First-principles data

r2SCAN gives Ir in solid solution in molybdenum mononitride [Pnma] (rich limits set by the pure elements or spontaneous vacancies, ignoring other compounds) (remark: this method missed its lab check; the perfect host can distort, which makes this less sure; this route is in doubt) a Mo-rich equilibrium activation enthalpy of diffusion via V_Mo, with its most stable site as the zero of energy of 3.16 eV and an activation energy for Mo-vacancy-mediated diffusion at equilibrium under N-rich conditions, referenced to the most stable site of 2.13 eV.